Calculated properties

At the HSE06 hybrid DFT level, a Si dopant on a C site (SiC) (site 2 of 2) in Nb4WC2N3 (space group P3m1) (dopant: Si, 12.5%) shows a density of states within about 0.4 eV of the Fermi level of 0.263 states/eV per atom.

According to DFT (PBEsol), a neutral Ir vacancy (VIr) (next to 3 Ca and 6 Sn) in intermetallic CaIrSn (space group P31m) (supercell of 27 atoms) has a density of states within about 0.4 eV of the Fermi level of 0.571 states/eV per atom.

According to r2SCAN meta-GGA, Hf2Zr2N3 (hafnium zirconium nitride) (space group R3m) (remark: doubtful: the average over energy may be far from the value at the Fermi level itself, and can even change the other way) has a density of states within about 0.4 eV of the Fermi level of 0.428 states/eV per atom.

According to HSE06 hybrid DFT, Ge substituting for Pd in L12 PdCu3 (space group Pm-3m) (1 in 8) has a density of states within about 0.4 eV of the Fermi level of 0.221 states/eV per atom.

According to WC, FeSi-type PtAl has a density of states within about 0.4 eV of the Fermi level of 0.200 states/eV per atom.

At the r2SCAN meta-GGA level, Pb substituting for Nb (site 2 of 2) in Nb2C (space group Pnma) (1 in 16) shows a density of states within about 0.4 eV of the Fermi level of 0.397 states/eV per atom.

According to r2SCAN meta-GGA, a S dopant on an O site (SO) (site 2 of 4) in InCuGa2O4 (indium copper gallium oxide) (space group P-1) (sublattice concentration 1/16) has a density of states within about 0.4 eV of the Fermi level of 0.078 states/eV per atom.

At the r2SCAN meta-GGA level, intermetallic Au6CuIn3 (space group R-3) shows a density of states within about 0.4 eV of the Fermi level of 0.297 states/eV per atom.

At the SG4 level, Ca4GaSb (calcium gallium antimonide) (space group P4/mmm) shows a density of states within about 0.4 eV of the Fermi level of 0.491 states/eV per atom.

According to MS1, Sn substituting for In in Zr2InC (space group R-3m) (1 in 7) has a density of states within about 0.4 eV of the Fermi level of 0.294 states/eV per atom.

According to HSE06 hybrid DFT, intermetallic Ti5Co6Ni (space group Immm) has a density of states within about 0.4 eV of the Fermi level of 0.404 states/eV per atom.

According to WC, Ti4BN2 (space group Cmcm) has a density of states within about 0.4 eV of the Fermi level of 0.490 states/eV per atom.

According to SCAN+rVV10, Ir7SbSi10 (space group Pm) (middle pair) has a density of states within about 0.4 eV of the Fermi level of 0.194 states/eV per atom.

At the r2SCAN meta-GGA level, Y3SeS2 (space group P-3m1) shows a density of states within about 0.4 eV of the Fermi level of 0.468 states/eV per atom.

According to r²SCAN+rVV10, Au substituting for Cu (next to 3 Co and 9 Cu) in CoCu (space group R-3m) (6.25% Au) has a density of states within about 0.4 eV of the Fermi level of 0.576 states/eV per atom, a spin polarisation near the Fermi level of -53.24 %, a net spin moment of the cell of 29.3 μB and a largest spin moment on one atom of 1.935 μB.

According to r2SCAN meta-GGA, intermetallic MgPdAg6 (space group Fmmm) has a density of states within about 0.4 eV of the Fermi level of 0.307 states/eV per atom.